Simulation summary

Crystal & Symmetry & System & expt. & Theory & Remark & Surface energy [J/m2] \\
\hline
fluorite-type CoSi2 & Fm-3m & (111) surface, 12.3 Å film & - & vdW-DF-cx & doubtful: it includes the strain energy of another functional's geometry & 1.86 \\
(1 0 0)-oriented lithium manganese phosphate surface & I-4 & t_film = 9.7 Å & - & LDA & doubtful: it includes the strain energy of another functional's geometry & 0.82 \\
TiWAsP & Imm2 & (010) surface, 8.3 Å film & - & PBEsol & - & 2.40 \\
(1 0 0)-oriented FeLaSi surface & P4/nmm & t_film = 12.1 Å & - & r²SCAN & doubtful & 1.46 \\
(1 1 0)-oriented rutile titanium dioxide surface & P42/mnm & t_film = 9.7 Å & TiO2 (rutile, P42/mnm): mean surface energy 2.2 J/m² (anhydrous surface) & PET-MAD-S 1.6+D3(BJ) (machine-learned potential) & - & 1.24 \\
(1 1 0)-oriented chalcopyrite zinc tin arsenide surface & - & t_film = 4.1 Å & - & optB88-vdW & - & 0.58 \\
(1 0 1)-oriented C16 NiZr2 surface & I4/mcm & t_film = 6.0 Å & - & EAM (force field) & - & 1.90 \\
(0 1 0)-oriented GeSiO4 surface & Cmmm & t_film = 6.1 Å & - & PBE & doubtful: it includes the strain energy of another functional's geometry & 0.66 \\
(1 1 0)-oriented AlInSc3N5 surface & I4mm & t_film = 6.7 Å & - & PBE & doubtful: it includes the strain energy of another functional's geometry & 0.86 \\
(0 1 0)-oriented NiPdGeSi surface & P21/m & t_film = 3.4 Å & - & PBE & - & 1.04 \\
SrZnPF & P4/nmm & (100) surface, 4.0 Å film & - & PBE & - & 0.60 \\
(1 0 0)-oriented rutile tin dioxide surface & - & t_film = 11.9 Å & - & rigid-ion Morse (force field) & - & 2.20 \\
(1 0 0)-oriented lanthanum silver oxysulfide surface & P4/nmm & t_film = 8.1 Å & - & MACE-MPA-0 (machine-learned potential) & - & 0.79 \\
B2 PdAl & Pm-3m & (110) surface, 6.5 Å film & - & PBEsol & doubtful: it includes the strain energy of another functional's geometry & 1.55 \\
(11-20)-oriented GaAlAs2 surface & P3m1 & t_film = 4.0 Å & - & PET-MAD-S 1.6 (machine-learned potential) & - & 0.60 \\
(0 1 0)-oriented PtIrGeSi surface & Pmn21 & t_film = 11.0 Å & - & LDA & doubtful: it includes the strain energy of another functional's geometry & 2.43 \\
(10-10)-oriented Sn2ZnPt surface & P-3m1 & t_film = 11.4 Å & - & PBE & - & 0.64 \\
(0 0 1)-oriented molybdenum surface & - & t_film = 4.7 Å & Mo (bcc, Im-3m): mean surface energy 2.2 J/m² & spline MEAM (force field) & - & 2.92 \\
(1 0 0)-oriented CdMgF4 surface & Cmmm & t_film = 3.5 Å & - & PET-MAD-S 1.6 (machine-learned potential) & - & 0.89 \\
(11-20)-oriented Zn2SeTe surface & P3m1 & t_film = 6.2 Å & - & PBEsol & - & 0.31 \\
(1 0 0)-oriented YFeAsS surface & P4/nmm & t_film = 8.9 Å & - & PBE & - & 0.35 \\
PbMgSSe & R3m & (11-20) surface, 4.0 Å film & - & PBEsol & - & 0.30 \\
(11-20)-oriented Ag3Au surface & R-3m & t_film = 7.2 Å & - & PBEsol & - & 1.20 \\
(1 0 0)-oriented ZrHfSi2 surface & P21/c & t_film = 12.2 Å & - & PET-OMat-S (machine-learned potential) & - & 1.91 \\